First-principles data

We ran r2SCAN+SOC on a (010)-oriented surface of monoclinic Ta3MoAs3P (space group Cm) (8.4-Å-thick slab) and found that its density of states within about 0.2 eV of the Fermi level is 0.480 states/eV per atom.